DFT results

We ran the study of doping limits (r²SCAN, against HSE06's band edges) on Ho2Sn2O7 pyrochlore and found that its n-type doping limit below the conduction-band bottom is 0.41 eV and its p-type doping limit above the valence-band top is 1.07 eV.
When Rb3GdBr6 (C2) is calculated with r²SCAN+rVV10 (remark: the magnetic order is undecided), the net magnetic moment is 0.70 μB/atom.
When Ba3BiNbO8 (R3m) (spin-unpolarized) is calculated with r²SCANh, the formation energy is -2.53 eV/atom.
We ran DFT-r2SCAN on the point defect V_{O} (q = 0) in Ba3ZnSb2O9 (P6_3/mmc) (O-rich chemical potentials) and found that its formation energy is 3.32 eV.
When a (0 0 1) slab of Mg8Hg3BeS12 (P1) is calculated with DFT-r2SCAN, the surface energy is 0.50 J/m2.
We ran DFT-r2SCAN on a neutral Cd vacancy in Cd4ZnTe5 (R3m) (Cd-rich) and found that its formation energy is 2.69 eV.
When the point defect In_{Ge} in beta-GeS2 (P2_1/c) is calculated with r²SCAN+rVV10, against HSE06's band edges, the defect's acceptor level, above the valence-band top is 1.12 eV, the defect's deepest level, from the nearer band edge is 1.12 eV, the peak of the defect's emission is 1.92 eV and the defect's classical barrier to capture is 2.13 eV.
When HfZr2C3 (P-3m1) is calculated with DFT-r2SCAN, the bulk modulus is 235 GPa.